{"compound": "Ba2NF", "space_group": "R-3m, No. 166", "method": "QSGW with the vertex", "quasiparticle band gap from QSGW including vertex corrections [eV]": 2.71, "Eg^dir (QSGW + vertex) [eV]": 2.71}
{"compound": "C20H19O4NS", "space_group": "P1, No. 1", "method": "QSGW with the vertex", "quasiparticle band gap from QSGW including vertex corrections [eV]": 5.46, "Eg^dir (QSGW + vertex) [eV]": 5.47}
{"compound": "scheelite ZrGeO4", "method": "QSGW with the vertex", "quasiparticle band gap from QSGW including vertex corrections [eV]": 7.27, "Eg^dir (QSGW + vertex) [eV]": 7.42}
{"compound": "HgAs2O6", "space_group": "P-31m, No. 162", "method": "QSGW with the vertex", "quasiparticle band gap from QSGW including vertex corrections [eV]": 3.87, "Eg^dir (QSGW + vertex) [eV]": 4.59}